DFT results

crystal & space group & case & functional & work function Φ [eV] \\
\hline
Mg2Rh3Si & Cmmm & (110) surface & DFT-r2SCAN & 3.81 \\